## MeOH adsorbed on Si(111), with one F on each top Si atom, non-dissociative adsorption, θ = 0.87 nm⁻²
r2SCAN+rVV10 results
remark: an idealized termination
deformation energy of the surface: 0.27 eV
deformation energy of the adsorbate: 0.01 eV
interaction energy (E_int) of the distorted fragments, adsorbate and surface: -0.67 eV
dispersion component of the adsorption energy from the nonlocal correlation functional: -0.19 eV
ZPE change on adsorption: 0.07 eV
maximum harmonic frequency of the adsorbate: 3766 cm^-1

## SiH2Cl2 adsorbed on bare 4H-SiC(11-20), non-dissociative adsorption, θ = 0.93 nm⁻²
r2SCAN+rVV10 results
remark: at best metastable, as a reacted form is lower in r2SCAN+rVV10
deformation energy of the surface: 0.04 eV
deformation energy of the adsorbate: 0.05 eV
interaction energy (E_int) of the distorted fragments, adsorbate and surface: -0.84 eV
dispersion component of the adsorption energy from the nonlocal correlation functional: -0.32 eV
ZPE change on adsorption: 0.01 eV
maximum harmonic frequency of the adsorbate: 2308 cm^-1

## PH3 on β-Si3N4(0001) with 6.0 H atoms bonded to surface Si and 6.0 NH groups per nm², non-dissociative adsorption, θ = 0.67 nm⁻²
r2SCAN+rVV10 results
deformation energy of the surface: 0.01 eV
deformation energy of the adsorbate: 0.00 eV
interaction energy (E_int) of the distorted fragments, adsorbate and surface: -0.28 eV
dispersion component of the adsorption energy from the nonlocal correlation functional: -0.13 eV
ZPE change on adsorption: 0.03 eV
maximum harmonic frequency of the adsorbate: 2411 cm^-1